First-principles data

Ru(0001) surface with a monolayer of hydrogen adsorbed at fcc hollow sites, surface Ru atom (bonded to 3 H and 9 Ru, and to N of the adsorbate; 0.1 Å above the adsorbate-free surface's top heavy atom) beside intact adsorbed 1,2,4-triazole, coverage 0.99 per nm²
functional: RPBE ΔSCF on r2SCAN+rVV10 geometries
remark: its lab check passed, but had no case like this
Ru 3d5/2 binding energy (referenced to the Fermi level, calibrated to one measured line): 279.96 eV
ruthenium 3d5/2 core-electron binding energy shift (ΔCEBE) from the same level in the substrate: -0.04 eV